DFT results

We ran r2SCANh on hexagonal Ge2MoN4 (P6_3/mmc) and found that its magnetization M is 0.0 μB/atom.

When monoclinic Cs2Rb3Sr2Ta2O8F3 (C2/m) is calculated with PBE0, the ΔHf is -2.8 eV/atom.

We ran the study of a defect (r2SCAN, along one configuration coordinate) on Li on Be's site in Be3N2 (Ia-3) and found that its width of the acceptor-related luminescence band at room temperature is 0.59 eV and its Huang-Rhys factor of the defect is 5.4.

When cubic TaCr2 (Fd-3m) is calculated with r2SCAN meta-GGA, the mass density is 11.56 g/cc, the formation energy ΔEcp relative to the most competing phases is 60 meV atom⁻¹, the cohesive energy per atom is 4.92 eV/atom and the D(EF) is 0.82 per eV per atom. Measurements on TaCr2 (phase not stated) find a density of 11.23 g/cm³ (X-ray density).

When monoclinic Li5CuSi3O9 (P2_1) is calculated with r2SCAN meta-GGA, the magnetization M is 0.0 μB/atom.

We ran r2SCAN+rVV10 on monoclinic CdAl2Br8 (cadmium tetrabromoaluminate) (Pc) and found that its mass density is 3.92 g/cc, its formation energy ΔEcp relative to the most competing phases is -3 meV atom⁻¹ and its cohesive energy per atom is 3.07 eV/atom.

We ran r2SCAN meta-GGA on cubic Ta3CoGe2C (Fd-3m) (remark: the magnetic order is undecided) and found that its magnetization M is 0.1 μB/atom.

When tetragonal LiMg2AlTe4 (I-42m) is calculated with r2SCAN+rVV10, the mass density is 3.89 g/cc, the formation energy ΔEcp relative to the most competing phases is 4 meV atom⁻¹ and the cohesive energy per atom is 3.30 eV/atom.

We ran HSE06+D3 on orthorhombic CuAlCl4 (cuprous aluminum tetrachloride) (Pbca) and found that its ΔHf is -1.4 eV/atom.

We ran r2SCAN+rVV10 on Cs4Zr15C12S6 (P-3) and found that its V/N is 26 Å^3/atom.

When rhombohedral ordered Ga0.5Al0.5GeTe0.5Se0.5 (R3m) is calculated with r2SCAN+rVV10, the bulk elastic modulus is 35 GPa.

We ran HSE06 hybrid DFT on monoclinic LiAl3SiB2O10 (Pc) and found that its computed band-gap energy is 8.8 eV.

When orthorhombic Mn7Ni2Al7 (Pmmm) is calculated with r2SCAN meta-GGA, the shear modulus G is 82 GPa and the modulus of elasticity in tension is 200 GPa.

When RbIrSe2 (R-3m) is calculated with DD-r2SCANH with spin-orbit coupling, the lowest direct band-to-band transition energy minus band gap in DD-r2SCANH is 0.15 eV.

When NbCo2Zn (Fm-3m) is calculated with r2SCAN meta-GGA, the mass density is 8.82 g/cc, the formation energy ΔEcp relative to the most competing phases is -63 meV atom⁻¹, the cohesive energy per atom is 4.52 eV/atom and the D(EF) is 0.30 per eV per atom.

When trigonal Ca4Bi9CdSbO30 (P3) is calculated with r2SCAN+rVV10, the magnetization M is 0.0 μB/atom.

When rhombohedral GaRh3O6 (R3) is calculated with r2SCAN meta-GGA, the mass density is 7.59 g/cc, the formation energy ΔEcp relative to the most competing phases is 33 meV atom⁻¹ and the cohesive energy per atom is 4.79 eV/atom.

We ran r2SCAN meta-GGA on MgTi2CN2 (P-3m1) and found that its ΔHf is -1.4 eV/atom.

When Cu2Ga2W3MoO16 (P1) is calculated with HSE06 hybrid DFT, the computed band-gap energy is 1.8 eV.

We ran r2SCAN+rVV10 on the (01-15) surface of YMgNiBi2 (R3m) (no spin) and found that its surface energy σ is 1.0 J m-2.

We ran r2SCAN meta-GGA on tetragonal V10Re3Fe3Sb2 (I4/mmm) and found that its magnetization M is 0.0 μB/atom.

We ran r2SCAN meta-GGA on WAl3 (I4/mmm) and found that its computed band-gap energy is 0.0 eV.

When tetragonal GaV2O4 (I4_1/amd) is calculated with r2SCAN meta-GGA, the computed band-gap energy is 0.0 eV.

We ran r2SCAN+rVV10 on cubic RbBaBiTeO6 (F-43m) and found that its V/N is 15 Å^3/atom.